Calculated properties

Task: estimate the r²SCAN, for the best-conducting or the mean polarisation result for Re3 Ti1 W6 (P4/mmm, #123) (remark: above a zero of ε1 at 0.45 eV that is too damped to count).
Answer: E<sub>pl</sub> of the lowest plasmon mode (best-conducting or average polarization) 16.06 eV

Task: estimate the r²SCAN+rVV10, for the best-conducting or the mean polarisation result for Bi1 Mg1 Se4 Y4 (I4/m, #87) (remark: above a zero of ε1 at 2.03 eV that is too damped to count).
Answer: E<sub>pl</sub> of the lowest plasmon mode (best-conducting or average polarization) 14.76 eV

Task: estimate the r²SCAN, for the best-conducting or the mean polarisation result for KLiZnSbP (P4/nmm) (remark: above a zero of ε1 at 2.21 eV that is too damped to count).
Answer: E<sub>pl</sub> of the lowest plasmon mode (best-conducting or average polarization) 12.91 eV

Q: What does r²SCAN, for the best-conducting or the mean polarisation give for Al8 Na2 Zn9 (R-3m, #166)?
A: The E<sub>pl</sub> of the lowest plasmon mode (best-conducting or average polarization) is 13.17 eV.